Simulation summary

| formula | symmetry | lab value | theory | result |
|---|---|---|---|---|
| Mg2HgS3 | Fdd2 | - | DFT-r2SCAN | refractive indices for light polarised (along a) 2.211; refractive indices for light polarised (along b) 2.198; refractive indices for light polarised (along c) 2.204 |
| wurtz-stannite Cu2MgSiSe4 | - | - | DFT-r2SCAN | refractive indices for light polarised (along a) 2.587; refractive indices for light polarised (along b) 2.684; refractive indices for light polarised (along c) 2.690 |
| SrSn3Se4 | Pm | - | DFT-r2SCAN | refractive indices for light polarised (at θ = 5° from z and φ = 180° from x) 3.380; refractive indices for light polarised (at θ = 85° from z and φ = 0° from x) 3.673; refractive indices for light polarised (along b) 3.886 |
| Ag2GeSe2S | Cmc2_1 | - | r2SCAN and r2SCAN+rVV10 | refractive indices for light polarised (along a) 2.876; refractive indices for light polarised (along b) 2.878; refractive indices for light polarised (along c) 3.032 |
| AgAuAl2Te4 | I-42m | - | r2SCAN and r2SCAN+rVV10 | refractive indices for light polarised (across c) 2.944; refractive indices for light polarised (along c) 3.049 |
| AgAl3As2Te2 | P-4m2 | - | DFT-r2SCAN | refractive indices for light polarised (across c) 2.805; refractive indices for light polarised (along c) 2.877 |
| chalcopyrite Ga0.5Al0.5P | - | - | DFT-r2SCAN | refractive indices for light polarised (across c) 2.879; refractive indices for light polarised (along c) 2.879 |
| BaAgInF6 | P312 | - | DFT-r2SCAN | refractive indices for light polarised (across c) 1.506; refractive indices for light polarised (along c) 1.470 |
| Ga5O7(OH) | P6_3mc | - | DFT-r2SCAN | refractive indices for light polarised (across c) 1.961; refractive indices for light polarised (along c) 1.911 |
| La3PdGa5O14 | P321 | - | DFT-r2SCAN | refractive indices for light polarised (across c) 2.040; refractive indices for light polarised (along c) 2.104 |
| CaLaAsTe | R3m | - | DFT-r2SCAN | refractive indices for light polarised (across c) 2.974; refractive indices for light polarised (along c) 2.850 |
| SnOF2 | Pca21 | - | r2SCAN and r2SCAN+rVV10 | refractive indices for light polarised (along a) 1.764; refractive indices for light polarised (along b) 1.630; refractive indices for light polarised (along c) 1.759 |
| ordered Mg0.25Zn0.75Te | I-42m | - | DFT-r2SCAN | refractive indices for light polarised (across c) 2.647; refractive indices for light polarised (along c) 2.640 |
| K2ZnBr4 | P21 | - | DFT-r2SCAN | refractive indices for light polarised (at θ = 28° from z and φ = 180° from x) 1.671; refractive indices for light polarised (at θ = 62° from z and φ = 0° from x) 1.673; refractive indices for light polarised (along b) 1.679 |
| Sn3W(PO4)6 | R3 | - | DFT-r2SCAN | refractive indices for light polarised (across c) 1.721; refractive indices for light polarised (along c) 1.706 |
| trigonal kalsilite (KAlSiO4) | - | KAlSiO4 (kaliophilite): refractive index = 1.527 (at 589 nm, along c, pure end member); KAlSiO4 (kalsilite, P63): refractive index = 1.537 (at 589 nm, in the basal plane) | DFT-r2SCAN | refractive indices for light polarised (across c) 1.537; refractive indices for light polarised (along c) 1.534 |
| Lu3Y13O24 | C2 | - | DFT-r2SCAN | refractive indices for light polarised (at θ = 24° from z and φ = 180° from x) 1.941; refractive indices for light polarised (at θ = 66° from z and φ = 0° from x) 1.942; refractive indices for light polarised (along b) 1.943 |
| CaSn(SO4)3 | R3c | - | DFT-r2SCAN | refractive indices for light polarised (across c) 1.547; refractive indices for light polarised (along c) 1.548 |
| CuH10C10P2O2I | C2 | - | r2SCAN and r2SCAN+rVV10 | refractive indices for light polarised (at θ = 24° from z and φ = 0° from x) 1.717; refractive indices for light polarised (along b) 1.907; refractive indices for light polarised (at θ = 66° from z and φ = 180° from x) 1.997 |
| Cs2Te3 | Cmc2_1 | - | r2SCAN and r2SCAN+rVV10 | refractive indices for light polarised (along a) 3.222; refractive indices for light polarised (along b) 2.007; refractive indices for light polarised (along c) 2.840 |
| Ga2GeO4 | Ama2 | - | DFT-r2SCAN | refractive indices for light polarised (along a) 1.888; refractive indices for light polarised (along b) 1.834; refractive indices for light polarised (along c) 1.931 |
| rhombohedral AgTaO3 | R3c | - | DFT-r2SCAN | refractive indices for light polarised (across c) 2.434; refractive indices for light polarised (along c) 2.424 |
| Li2SnSe3 | Cc | - | r2SCAN and r2SCAN+rVV10 | refractive indices for light polarised (at θ = 66° from z and φ = 0° from x) 2.226; refractive indices for light polarised (along b) 2.279; refractive indices for light polarised (at θ = 24° from z and φ = 180° from x) 2.337 |
| WTe2 | P-6m2 | - | r2SCAN and r2SCAN+rVV10 | refractive indices for light polarised (across c) 4.119; refractive indices for light polarised (along c) 2.583 |
| LiGeBO4 | I-4 | refractive index = 1.6914 (at 589 nm, greatest principal value), refractive index = 1.6857 (at 589 nm, middle principal value) | DFT-r2SCAN | refractive indices for light polarised (across c) 1.691; refractive indices for light polarised (along c) 1.702 |
| Ba2Ca2SbAsO | I4mm | - | DFT-r2SCAN | refractive indices for light polarised (across c) 2.879; refractive indices for light polarised (along c) 2.598 |
| YCd4O(BO3)3 | Cm | - | DFT-r2SCAN | refractive indices for light polarised (at θ = 20° from z and φ = 180° from x) 1.851; refractive indices for light polarised (along b) 1.892; refractive indices for light polarised (at θ = 70° from z and φ = 0° from x) 1.926 |
| W3Se2S4 | P-6m2 | - | r2SCAN and r2SCAN+rVV10 | refractive indices for light polarised (across c) 3.653; refractive indices for light polarised (along c) 2.249 |
| ZnS | P3m1 | ZnS (P63mc): refractive index = 2.368 (single crystal, at 589 nm, in the basal plane, 298 K, uniaxial crystal); ZnS (phase not stated): refractive index = 2.378 (at 589 nm, along c) | DFT-r2SCAN | refractive indices for light polarised (across c) 2.328; refractive indices for light polarised (along c) 2.331 |
| RbZn2(BO3)Br2 | R32 | - | DFT-r2SCAN | refractive indices for light polarised (across c) 1.584; refractive indices for light polarised (along c) 1.619 |
| Bi14WO24 | P1 | - | DFT-r2SCAN | refractive indices for light polarised (at θ = 77° from z and φ = 84° from x) 2.256; refractive indices for light polarised (at θ = 88° from z and φ = −7° from x) 2.260; refractive indices for light polarised (at θ = 13° from z and φ = −104° from x) 2.279 |
| Ag2MgSiTe4 | I-42m | - | r2SCAN and r2SCAN+rVV10 | refractive indices for light polarised (across c) 2.772; refractive indices for light polarised (along c) 2.932 |